Calculated properties

- In$_{13}$P$_{11}$S$_{3}$ in P3, #143: r²SCAN+rVV10 E$_{form}$ -0.40 eV atom⁻¹
- ordered Rb$_{0.5}$Li$_{0.5}$FeO$_{2}$ in I4/mmm, #139: r²SCAN+U E$_{form}$ -1.55 eV atom⁻¹
- Ti2CrSn4 in P-1: DFT (r2SCAN) E$_{form}$ -0.15 eV atom⁻¹
- CaHfGe2 in P21/m: DFT (r2SCAN) E$_{form}$ -0.63 eV atom⁻¹
- AlMo$_{3}$O$_{6}$ in C2/m, #12: DFT (r2SCAN) E$_{form}$ -2.10 eV atom⁻¹
- CFeGaHoMn in C2/m, #12: DFT (r2SCAN) E$_{form}$ -0.33 eV atom⁻¹
- copper(I) fluoride in P3$_{1}$21, #152: DFT (r2SCAN) E$_{form}$ -1.06 eV atom⁻¹
- Na$_{2}$Os$_{2}$Sb$_{5}$ in Fmmm, #69, NSP calculation: DFT (r2SCAN) E$_{form}$ 0.08 eV atom⁻¹
- B$_{2}$TaZr in Pmn2$_{1}$, #31, NSP calculation: DFT (r2SCAN) E$_{form}$ -0.81 eV atom⁻¹
- Pb2ZrO5 in P21/c: r²SCAN+rVV10 E$_{form}$ -2.11 eV atom⁻¹
- As$_{5}$La$_{3}$Mo in P6$_{3}$/m, #176: r²SCAN+rVV10 E$_{form}$ -1.24 eV atom⁻¹
- nickel oxide in Fm-3m, #225: r²SCAN+U+rVV10 E$_{form}$ -1.23 eV atom⁻¹ [measured: formation enthalpy -240.6 kJ/mol (298 K, composition NiO1.005)]